Computed values

Al2O3 in Pna21
functional: DD-r2SCANH
excess of the smallest direct bandgap over the fundamental bandgap at the DD-r2SCANH level: 0.00 eV

Sr₄Bi₂Se in I4̄2d, #122
functional: DD-r2SCANH with spin-orbit coupling
excess of the smallest direct bandgap over the fundamental bandgap at the DD-r2SCANH level: 0.00 eV

Ba₂ZnGe₂OS₆ in P4̄2₁m, #113
functional: DD-r2SCANH with spin-orbit coupling
excess of the smallest direct bandgap over the fundamental bandgap at the DD-r2SCANH level: 0.00 eV

Na₂Sr₃(O₂)₄ in C2/c, #15
functional: DD-r2SCANH with spin-orbit coupling
excess of the smallest direct bandgap over the fundamental bandgap at the DD-r2SCANH level: 0.00 eV

LiSbO3 in Pnna
functional: DD-r2SCANH with spin-orbit coupling
excess of the smallest direct bandgap over the fundamental bandgap at the DD-r2SCANH level: 0.00 eV

Tl₂Mg₁₂Cd₄InAlSe₁₈ in Pm, #6
functional: DD-r2SCANH with spin-orbit coupling
excess of the smallest direct bandgap over the fundamental bandgap at the DD-r2SCANH level: 0.07 eV

Rb2Pb2Ti2O7 in P-3m1
functional: DD-r2SCANH with spin-orbit coupling
excess of the smallest direct bandgap over the fundamental bandgap at the DD-r2SCANH level: 0.13 eV

MgZrS₃ in R3̄, #148
functional: DD-r2SCANH with spin-orbit coupling
excess of the smallest direct bandgap over the fundamental bandgap at the DD-r2SCANH level: 0.39 eV

KNaTe in Pnma, #62
functional: DD-r2SCANH with spin-orbit coupling
excess of the smallest direct bandgap over the fundamental bandgap at the DD-r2SCANH level: 0.00 eV

LaW₂SbO₉ in C2/c, #15
functional: DD-r2SCANH with spin-orbit coupling
excess of the smallest direct bandgap over the fundamental bandgap at the DD-r2SCANH level: 0.05 eV

Cu2BeSnS4 in I-42m
functional: DD-r2SCANH with spin-orbit coupling
excess of the smallest direct bandgap over the fundamental bandgap at the DD-r2SCANH level: 0.00 eV

δ-UO₃
functional: DD-r2SCANH with spin-orbit coupling
excess of the smallest direct bandgap over the fundamental bandgap at the DD-r2SCANH level: 0.63 eV

CuGaSiTe₄ in I4̄, #82
functional: DD-r2SCANH with spin-orbit coupling
excess of the smallest direct bandgap over the fundamental bandgap at the DD-r2SCANH level: 0.46 eV

RbAg₂AsS₄ in I4̄2m, #121
functional: DD-r2SCANH with spin-orbit coupling
excess of the smallest direct bandgap over the fundamental bandgap at the DD-r2SCANH level: 0.42 eV

GaO in P6̄m2, #187
functional: DD-r2SCANH with spin-orbit coupling
excess of the smallest direct bandgap over the fundamental bandgap at the DD-r2SCANH level: 0.15 eV

AgZn3GaS5 in P1
functional: DD-r2SCANH with spin-orbit coupling
excess of the smallest direct bandgap over the fundamental bandgap at the DD-r2SCANH level: 0.00 eV

RbSnSb in P6₃mc, #186
functional: DD-r2SCANH with spin-orbit coupling
excess of the smallest direct bandgap over the fundamental bandgap at the DD-r2SCANH level: 0.06 eV

Zn₄Ta₂O₉ in P3̄c1, #165
functional: DD-r2SCANH with spin-orbit coupling
excess of the smallest direct bandgap over the fundamental bandgap at the DD-r2SCANH level: 0.07 eV

U2V2O11 in P21/c
functional: DD-r2SCANH with spin-orbit coupling
excess of the smallest direct bandgap over the fundamental bandgap at the DD-r2SCANH level: 0.07 eV

Mg₃(PO₄)₂ in P2₁/c, #14
functional: DD-r2SCANH
excess of the smallest direct bandgap over the fundamental bandgap at the DD-r2SCANH level: 0.03 eV

scheelite-type LuVO₄
functional: DD-r2SCANH with spin-orbit coupling
excess of the smallest direct bandgap over the fundamental bandgap at the DD-r2SCANH level: 0.00 eV

tetragonal LaVO4 in I41/amd
functional: DD-r2SCANH with spin-orbit coupling
excess of the smallest direct bandgap over the fundamental bandgap at the DD-r2SCANH level: 0.04 eV

Zn₂Be₂Se₃S in Pmn2₁, #31
functional: DD-r2SCANH with spin-orbit coupling
excess of the smallest direct bandgap over the fundamental bandgap at the DD-r2SCANH level: 0.06 eV

CuInHfS4 in Imma
functional: DD-r2SCANH with spin-orbit coupling
excess of the smallest direct bandgap over the fundamental bandgap at the DD-r2SCANH level: 0.00 eV